Calculated properties

L10-ordered MnGa
functional: DFT (PBEsol)
unit-cell edge length a: 2.671 angstrom
lattice parameter c: 3.577 angstrom

BaNiSe2 (R-3m)
functional: DFT (PBEsol)
unit-cell edge length a: 4.088 angstrom
lattice parameter c: 19.48 angstrom

ordered MgS0.5Se0.5 (R3m)
functional: DFT-LDA
atomic volume: 23.6 Å³/atom

AuSn4, (001) film, about 10 Å thick, with Bi for the outermost Sn
functional: PW91
vacuum work function: 3.94 eV